| compound | space group | functional | remark | enthalpy of formation [eV/atom] | experiment |
|---|---|---|---|---|---|
| cubic Ba2CrReO6 | Fm-3m | PBEsol | doubtful | -2.38 | - |
| h-MgO | P63/mmc | PBEsol | - | -2.72 | MgO (Fm-3m): formation enthalpy -601.6 kJ/mol (298 K, microcrystal) |
| monoclinic TiPt3Si4 | Pm | AM05 | doubtful: it includes the strain energy of another functional's geometry | -0.68 | - |
| monoclinic Ta3V3B8 | Cm | r2SCAN | - | -0.82 | - |